With r2SCAN on HSE06 geometries, we obtain for the N$_{O}$–Zn$_{In}$ center in c-In$_{2}$O$_{3}$ (charge +2, spin 1, on the In site with 6 O at a mean 2.19 Å, about C1 symmetry, nucleus: In with 5 O at 2.09 to 2.18 Å, 2.68 Å from the atom with the most spin) (remark: the isotropic part lacks core polarization) an A$_{iso}$(¹¹⁵In) of -18.4 MHz and a b(¹¹⁵In) (A∥ = a + 2b) of 4.50 MHz.
With r2SCAN on HSE06 geometries, we obtain for In$_{P}$ in In1 P1 (charge 0, spin 1, about C3v symmetry, nucleus: In with 4 P at 2.55 to 2.56 Å, 6.48 Å from the atom with the most spin, mean of 6 alike) (remark: the isotropic part lacks core polarization; in a test radical the isotropic part was over 25% off the all-electron value) an A$_{iso}$(¹¹⁵In) of 27.8 MHz and a b(¹¹⁵In) (A∥ = a + 2b) of 3.86 MHz.